Mg2GeO4 in I4/mmm | RPA@r²SCAN | formation energy from the elements: -2.21 eV per atom
TiMoMn4 in F-43m | MACE-MPA-0 (machine-learned potential) | atomic volume: 12.6 A^3/atom
Fe7Ni3 in C2/m | GGA-PBEsol | bulk elastic modulus: 127 GPa
Sr2Ir in C2/m | HSE12s+SOC | near-Fermi-level density of states (DOS, window half-width ≈ 0.2 eV): 0.520 states/eV per atom | total energy with respect to the Fm-3m structure: -85.30 meV per atom
CoTiAl6 in P-6m2 | MACE-MPA-0 (machine-learned potential) (remark: without LO-TO splitting) | highest optical phonon frequency at Γ: 430 cm-1
MnN2Se2 in P-3m1, (0001) in-plane biaxial strain of -3% | r²SCAN+rVV10 | atomic volume: 20.4 A^3/atom
HgWO4 in I4_1/a | HSE | calculated VBM–CBM gap: 3.45 eV
C10H10O4Te2 in P-1, P = 0.5 GPa | r²SCAN+D3(BJ) | effective mass of electrons: 1.24 m0
γ-Ni, uniaxial strain ε = +0.75% along [111] | r²SCAN | net spin moment: 0.72 μ_B/atom; vs measured: unstrained Ni (Fm-3m): saturation moment per atom = 0.604 μB (extrapolated to 0 K)
NbCoNiAl in F-43m | GGA-PBEsol | atomic volume: 12.8 A^3/atom
Pd3AgCu2Au2 in R3m | SevenNet-0 (machine-learned potential) | lowest optical-branch frequency at the BZ center (negative for an imaginary mode): 46.99 cm-1
Y3AlTe6 in R-3, P = 2 GPa | HSE | calculated direct gap E_g,dir: 1.667 eV
CdSc2SnO6 in R3, uniaxial strain ε = -0.5% along [0001] | r²SCAN | optical absorption threshold at 10 per micron: 4.493 eV | optical reflectivity at a wavelength of 589 nm: 12.80 % | real refractive index (589 nm): 2.114 | extinction coefficient κ (λ = 589 nm): 0.000 | real refractive index (193 nm): 2.517 | extinction coefficient κ (λ = 193 nm): 1.304
ordered YSc0.5Al0.5N2 in Cmmm | GGA-PBEsol | formation energy from the elements: -1.55 eV per atom
TaW4MoAs6 in P3m1 | r²SCAN-L | calculated VBM–CBM gap: 0.00 eV
Sr3SnGe5P6 in Cm | MS0 | calculated VBM–CBM gap: 0.22 eV